Simulation summary

Task: estimate the DFT-HSE06 result for SbScSe3 (space group R3m).
Answer: theoretical Eg (direct) 1.267 eV

Q: What does DFT-r2SCAN give for the AcBr2I(010) surface (space group Cmcm) (12.2-Å-thick slab)?
A: The surface energy σ is 0.1 J/m2.

Q: What does DFT-HSE06 give for the Bi2KO4Rb(100) surface (space group C2) (16.3-Å-thick slab)?
A: The surface energy σ is 0.4 J/m2.

Task: estimate the DFT-PBEsol result for the Cu2MgSe4Si(100) surface (space group I-42m) (14.2-Å-thick slab).
Answer: surface energy σ 0.8 J/m2

Q: What does HISS give for the AuO2Y(11-20) surface (space group R-3m) (12.4-Å-thick slab) (remark: doubtful: it includes the strain energy of another functional's geometry)?
A: The surface energy σ is 1.0 J/m2.

Q: What does optPBE-vdW give for neutral V_{C} (site 8 of 8) in C8Si5W3 (space group Pm) (64-atom cell, chemical potentials of the pure elements) (remark: doubtful: it includes the strain energy of another functional's geometry)?
A: The formation enthalpy is 1.0 eV.

Q: What does DFT-r2SCAN give for Cu_{Mg} (next to 9 In and 3 Mg) in In3Mg4 (space group P63/m) (site fraction 1/16) (remark: doubtful)?
A: The energy of substitution is 0.6 eV.

Q: What does DFT-HSE06 give for the KScSe2(11-20) surface (space group R3m) (9.8-Å-thick slab)?
A: The surface energy σ is 0.5 J/m2.

Q: What does DFT-PBEsol give for the (10-11) surface of Hf4C3 (space group R-3m) (8.5 Å film)?
A: The density of electronic states g(E) within roughly 0.2 eV on either side of the Fermi level is 0.713 states/eV per atom.

Q: What does DFT-PBEsol give for CoFe3Pt4 (space group P4/mmm)?
A: The C13 is 175.8 GPa, the C33 is 346.9 GPa, the C44 is 133.2 GPa, the maximum local spin moment is 2.889 μB, the Poisson's ratio (Hill) is 0.295 and the polycrystalline longitudinal sound velocity is 4.975 km/s.

Q: What does DFT-r2SCAN give for NbO5Ta (space group C2)?
A: The theoretical maximum bandgap in the neighbourhood of the Fermi energy is 3.240 eV and the theoretical energy gap between occupied and unoccupied states is 3.240 eV.

Q: What does DFT-HSE06 give for Ir_{Zr} in BaO3Zr (space group I4/mcm) (site fraction 1/6) (remark: doubtful: it includes the strain energy of another functional's geometry)?
A: The energy of substitution is 9.1 eV.

Task: estimate the DFT (LDA) result for a 2D slab of AsSe3Sn (space group P63mc) (2-layer slab) (remark: doubtful).
Answer: vacuum work function 5.1 eV

Q: What does PBEsol+DMFT give for the (001) surface of WMo2Si6 (space group Fmmm) (6.8 Å film)?
A: The maximum dynamically screened moment of a d shell in the paramagnetic state is 0.169 μB, the maximum short-time (τ = 0) d-shell moment is 1.727 μB and the quasiparticle mass enhancement is 1.078.

Q: What does DFT (LDA) give for SSe2Zn3 (space group Cc)?
A: The theoretical Eg (direct) is 1.251 eV.

Q: What does DFT-PBEsol give for Bi_{Ti} in Ag3F7Ti (space group R3m) (site fraction 1/4)?
A: The energy of substitution is 6.3 eV.

Q: What does PBEsol+DMFT give for neutral V_{Ni} in AlCo2Ni (space group P4/mmm) (32-site supercell)?
A: The maximum dynamically screened moment of a d shell in the paramagnetic state is 0.742 μB and the maximum short-time (τ = 0) d-shell moment is 1.547 μB.

Q: What does DFT (LDA) give for La3Ni2Si3 (space group Cmcm) (remark: doubtful: it includes the strain energy of another functional's geometry)?
A: The E_f is -0.6 eV atom⁻¹.

Q: What does r2SCAN+D4 give for neutral V_{Te} in NaO2Rb5Te (space group P4/mmm) (36-site supercell)?
A: The total spin moment ms of the cell is 0.000 μB and the maximum local spin moment is 0.008 μB.

Task: estimate the DFT-r2SCAN result for K4MgCdSn2 (space group P-6m2).
Answer: lattice constant a 5.242 Å, lattice constant c 12.16 Å, mass per unit volume 3.043 g/cm^3, nearest-neighbor distance averaged over all atoms 3.323 Å and closest atom–atom distance 3.027 Å

Q: What does r2SCAN+rVV10 give for MgNi6Sc5 (space group Immm) (remark: doubtful: it includes the strain energy of another functional's geometry)?
A: The E_f is -0.4 eV atom⁻¹.

Task: estimate the PET-OMat-S (machine-learned potential) result for Ag2AuGaLa4 (space group R-3m).
Answer: E_f -0.5 eV atom⁻¹

Task: estimate the DFT-r2SCAN result for the (0001) surface of Ni2ZnAl2 (space group P-3m1) (9.7 Å film).
Answer: density of electronic states g(E) within roughly 0.2 eV on either side of the Fermi level 0.441 states/eV per atom

Q: What does optB88-vdW give for neutral V_{Cu} (site 2 of 4) in AuCu7Sn8 (space group P-3m1) (48-site supercell)?
A: The density of electronic states g(E) within roughly 0.4 eV on either side of the Fermi level is 0.351 states/eV per atom.